Crystal & Symmetry & Case & expt. & Method & Remark & Magnetic moment [μB/atom] \\
\hline
YbFe2Ge2 & I4/mmm, tetragonal & antiferromagnetic order between adjacent (001) planes & - & BLYP & 4f moments left out & 0.00 \\
Fe5Al3 & Im-3m & -1% biaxial strain in the (001) plane & - & LDA & - & 0.51 \\
CaCoSb2 & P4/nmm, tetragonal & - & - & PBEsol & - & 0.14 \\
Fe2PtCu2Ni2 & C2/m, monoclinic & - & - & r2SCAN & - & 1.10 \\
NaAgBaCoV2O8 & P3m1, trigonal & - & - & revTPSS & - & 0.21 \\
MnGe3S4 & Pmmm, orthorhombic & - & - & PBEsol & not the ground state & 0.62 \\
Cr2Fe5Pd3 & P2/m, monoclinic & +3.38% [001]/[010] shear strain & - & r2SCAN & doubtful: the cells may be in different spin or electronic states, so their differences needn't come from the stated change & 2.08 \\
Ta3VMn4Co8 & Pm-3m & - & - & optB86b-vdW & - & 1.45 \\
KNi2IO6 & R3, rhombohedral & - & - & PBE0 & not the ground state & 0.40 \\
Fe3C & P6322 & -2.25% biaxial strain in the (0001) plane & unstrained Fe3C (cementite, Pnma): saturation moment per atom = 1.2 μB (291 K, average per Fe atom at 18 C) & PBEsol & - & 1.30 \\
Mg2CoPN4 & I-42m, tetragonal & - & - & MS-B86bl & - & 0.00 \\
Fe3Co2Pt & P-3m1, trigonal & - & - & revTPSS & - & 2.17 \\